* amorphous phase of In-Ga-Zn-O with 1:4:1 cation stoichiometry, 17 O atoms (those within 4 Å of the defect) at an O vacancy holding two H (charge 0; as two H on metals; the missing O was bonded to 3 Ga; nearest metals Ga at 2.1 Å, Ga at 2.3 Å, Ga at 2.9 Å, Zn at 3.0 Å and Ga at 3.2 Å): r²SCAN (remark: not checked against measurements; a learned potential made the glass; includes a lasting rearrangement of the glass) mean initial-state O 1s binding-energy shift (relative to the same atoms without the defect) -0.01 eV
* amorphous In-Zn-O with In:Zn = 5:1, 12 O atoms (those within 4 Å of the defect) at interstitial H (charge -1; as H on metal; nearest metals In at 1.8 Å, In at 2.1 Å, In at 2.8 Å, In at 3.1 Å and In at 3.2 Å): r²SCAN (remark: not checked against measurements; a learned potential made the glass; usually not the lowest form at this charge; without the cell's charged background, about 0.2 eV higher per unit of positive charge) mean initial-state O 1s binding-energy shift (relative to the same atoms without the defect) -0.15 eV